DFT results

r2SCAN+rVV10 gives a triclinic Cs4S3Te3(10-1) slab (space group P1) a surface energy of 0.26 J/m².
DFT-r2SCAN predicts that a monoclinic Ga4GeHg2P8Si(101) slab (space group P2) has a surface energy of 0.74 J/m².
DFT-r2SCAN gives the (10-13) surface of Cu2AuVSe4 (space group P-3m1) a surface energy of 0.41 J/m².
r2SCAN+U predicts that an orthorhombic CuK5O4(152) slab (space group Cccm) (remark: perhaps lowered by a distortion) has a surface energy of 0.33 J/m².
DFT-r2SCAN predicts that a monoclinic AlBaO6TiY(110) slab (space group Cm) has a surface energy of 1.20 J/m².
DFT-r2SCAN predicts that the (11-1) surface of MgSb4O11 (space group C2) (remark: may be polar) has a surface energy of 1.35 J/m².
DFT-r2SCAN gives an orthorhombic La2O4Sr(001) slab (space group Pnma) a surface energy of 0.68 J/m².
DFT-r2SCAN predicts that a tetragonal AsGeMgMn2Na(001) slab (space group P4mm) has a surface energy of 0.44 J/m².
DFT-r2SCAN gives a thiospinel Co2S4Zn(110) slab (spin polarisation off) (remark: may be polar) a surface energy of 1.09 J/m².
DFT-r2SCAN gives an orthorhombic AlAs2Li(100) slab (space group Pca21) a surface energy of 0.51 J/m².
DFT-r2SCAN gives the (111) surface of CdAs (space group Pbca) a surface energy of 0.50 J/m².
r2SCAN+rVV10 gives the (010) surface of B6O7N5H11 (space group P-1) a surface energy of 0.15 J/m².
r2SCAN+rVV10 gives an orthorhombic CuGaHg3Te5(010) slab (space group C2221) a surface energy of 0.27 J/m².
r2SCAN+rVV10 predicts that an orthorhombic AgAlNa4Te4(111) slab (space group Pbca) has a surface energy of 0.31 J/m².
r2SCAN+rVV10 predicts that a triclinic O6Sc10Se9(010) slab (space group P-1) has a surface energy of 0.84 J/m².
DFT-r2SCAN gives an orthorhombic GeO4Si(100) slab (space group Cmmm) a surface energy of 1.38 J/m².